Co(CO)2 adsorbed on the Si-terminated CoSi2(111) surface precovered with 16.1 Si atoms/nm², cell cross-section 1.12 nm^2 | rev-vdW-DF2 | net QTAIM charge on the adsorbate -0.37 e | work function shift upon adsorption 0.05 eV | ω_max of the adsorbate (harmonic) 1997 cm⁻¹
alpha-aluminum oxide in R-3c, (Ge(Al)–Vac(O)) defect complex, charge 0, spin 1/2, about C1 symmetry, nucleus: O with 4 Al at 1.85 to 1.97 Å, 3.91 Å from the atom with the most spin | DFT-HSE06 | ¹⁷O A_iso -51.6 MHz | anisotropic ¹⁷O hyperfine coupling constant b (A∥ = a + 2b) -5.26 MHz | ¹⁷O nuclear quadrupole coupling e²Qq/h 2.61 MHz | electric field gradient asymmetry parameter 0.58 | atomic spin population (Voronoi partitioning) 0.039 electrons | PAW-sphere s spin population of the atom 0.006 electrons
bond-breaking step that turns adsorbed CNC(CH3)NC into adsorbed CNC(CH2)NC plus hydrogen adatom on Co/Si-terminated CoSi(100) | optB88-vdW//rev-vdW-DF2 (remark: not checked against measurements) | reaction energy relative to isolated adsorbed species, without coadsorbate interactions 0.21 eV
Ru(0001) with a quarter monolayer of atomic oxygen adsorbed at hcp hollows in a (2×2) arrangement, C atom (bonded to 3 H and Al; one of 2 alike) of intact adsorbed AlHMe2, surface concentration Γ = 0.99 nm⁻² | r²SCAN ΔSCF on r²SCAN+rVV10 geometries (remark: not checked against measurements; partly dissociated, with a bond stretched by over 18%; at best metastable, as a reacted form is lower) | core-level C 1s binding-energy shift (relative to C bonded to 3 H and Al in gaseous AlHMe2, after adding the adsorbate-free surface's work function) -1.85 eV | initial-state part of the C 1s shift (relative to C bonded to 3 H and Al in gaseous AlHMe2, after adding the adsorbate-free surface's work function) 0.15 eV | final-state (screening) part of the C 1s shift (relative to C bonded to 3 H and Al in gaseous AlHMe2, after adding the adsorbate-free surface's work function) -2.00 eV
gaseous MoF4Cl2, name: dichlorotetrafluoromolybdenum | ωB97M-V without VV10//ωB97X-D3(BJ) | permanent dipole moment 0.00 D
La3MgBi5 in P6_3/mcm, structure optimized with r2SCAN | DFT-PBEsol (remark: without dispersion, so weakly bound layers or chains may lie too far apart) | specific Sharvin conductance, (0001) plane 0.276 ×10¹⁵ S/m² | specific Sharvin conductance, (10-10) plane 0.200 ×10¹⁵ S/m² | specific Sharvin conductance, (11-20) plane 0.202 ×10¹⁵ S/m² | specific Sharvin conductance, (10-11) plane 0.267 ×10¹⁵ S/m²
reaction Cu(P(CH3)3)(acac)(g) + 3 Al(CH3)3(g) → CuAl2(s) + Al(acac)(CH3)2(g) + P(CH3)3(g) + 7/16 CH2CCHCCH(g) + 77/16 CH4(g), acac: acetylacetonate | ωB97M(2) with measured sublimation enthalpies and rev-vdW-DF2's formation energy of the solid (remark: the same calculation in ωB97M-V missed its lab check) | enthalpy of reaction at 298 K -2.73 eV
amorphous HfO2 with 6.7×10¹⁴ OH/cm², reaction O-H* + Hf(NEtMe)4 → O-Hf(NEtMe)3* + HNEtMe (Hf(NEtMe)4 = tetrakis(ethylmethylamido)hafnium) at a full inhibitor layer of bis(dimethylamino)dimethylsilane (bound by SiMe2(NMe2)2 + H* → SiC4H12N* + C2H7N; 1.7 per nm²), less one molecule per cell,, simulation cell cross-section 1.19 nm² | ωB97M-V//r²SCAN+rVV10 (remark: not checked against measurements; one patch of a glass that a learned potential made; other bonds change too) | ΔETS (vs. separated reactants) -1.56 eV | ΔETS, inhibited minus uninhibited surface, each at its best site 0.69 eV | adsorbed-product state energy with respect to the isolated reactants -1.62 eV | energy of the separated products relative to the separated reactants -2.59 eV
anatase-type TiO2 with a clean exposed (101) plane, ordered monolayer of the carboxylic acid C3H6O2 (R-COOH → RCOO* + H*, R = ethyl, H* on a surface anion), Γ = 3.45 molecules nm⁻², 2/cell | BEEF-vdW on rev-vdW-DF2 geometries (remark: this kind of calculation missed its lab check; such changes were mostly too negative) | ΔWF upon coating (vacuum-level offset, band bending not included) -1.29 eV
a-Si3N4 with an areal density of 4.3 per nm² for NH2 and 4.3 per nm² for NH, (ethylcyclopentadienyl)(pyrrolyl)ruthenium adsorbed, simulation cell cross-section 1.16 nm² | rev-vdW-DF2//r²SCAN+rVV10 (remark: not checked against measurements; one patch of a glass that a learned potential made; the slab has a lower form) | adsorption energy of the intact molecule, negative when bound -0.86 eV
reaction chain-C6* → CCCCC* + C* on Al/Ir-terminated IrAl(110), chain-C6: a chain of bare carbon atoms | rev-vdW-DF2 (remark: not checked against measurements) | reaction energy relative to isolated adsorbed species, without coadsorbate interactions 0.69 eV
gas-phase reaction Cr(CO)5(OH2) → Cr(CO)4(OH2) + CO | a collision-limit estimate on r²SCAN-D4//PBE0-D3(BJ) (remark: not checked against measurements; a structure keeps a stray imaginary mode) | upper-limit estimate of log10(k∞ / s⁻¹) at T = 200 °C 0.9 | upper-limit estimate of log10(k∞ / s⁻¹) at T = 300 °C 3.8 | upper-limit estimate of log10(k∞ / s⁻¹) at T = 400 °C 5.9
clean Cu(111), reaction [C2H5O]* + RuCp2 → C5H5* + [C2H5O]Ru(C5H5) (RuCp2 = bis(cyclopentadienyl)ruthenium) at a full inhibitor layer of ethanol (bound by EtOH → C2H5O* + ½ H2; 4.7 per nm²), less one molecule per cell,, supercell area 1.48 nm², p_gas = 10 Pa | transition-state theory on optB88-vdW//r²SCAN+rVV10 (remark: not checked against measurements; a lower path may exist; an inhibitor lifts off the surface, over an unknown barrier; from a constrained structure, not a true saddle; the true top may be higher; with estimated vibrations) | log10 k_fwd (k_fwd in s⁻¹, adsorbed reactant) at 250 °C -12.6
single titanium adatom on the (111) surface of TiN with a full monolayer of oxygen where the next nitrogen layer would be | RPBE (remark: the same calculation in r2SCAN+rVV10 missed its lab check on barriers; an idealized termination) | lowest-barrier direction's hop activation energy 1.261 eV
a-Si:H with 10 at.% H (H12Si108 model), one CO2 molecule, bottleneck of one simulation box, all-Si ring of size 16, nearest atom of the unperturbed glass 1.52 Å from the center, minimum guest–host separation r(C···H) = 1.97 Å | r²SCAN+rVV10 (remark: not checked against measurements; a learned potential made the glass; for the intact gas, which may also react with the glass) | activation energy for permeation, from the gas phase to the top of the easiest path through the glass 1.44 eV | percolation barrier for diffusion through the glass, measured from the deepest site 1.35 eV | zero-point energy (ZPE) correction to the energy barrier for permeation 0.03 eV
gas-phase reaction MgCp(OH) → MgCp + OH | PBE0-D3(BJ) | Mg-L bond length in the reactant (L = leaving ligand, bound through O) 1.790 Å | total bond order to the leaving ligand (Wiberg-Mayer analysis) 0.36 | reciprocal of the compliance constant of the bond that breaks 223 N/m | total Bader charge of the departing ligand in the reactant complex -0.88 e | electronic dissociation energy to unrelaxed fragments 441 kJ mol⁻¹